Task: estimate the DFT (PBEsol) result for hcp Ru.
Answer: elastic constant C33 710 GPa, elastic constant C44 206 GPa and elastic constant C66 212 GPa
Experimentally, Ru (P63/mmc) has a C33 of 624 GPa (hcp, 300 K), a C44 of 180.6 GPa (hcp) and a C66 of 187.5 GPa (hcp, 300 K).

Q: What does vdW-DF3-opt2 give for Be2C (Fm-3m, #225)?
A: The elastic constant C33 is 579 GPa, the elastic constant C44 is 210 GPa and the elastic constant C66 is 210 GPa.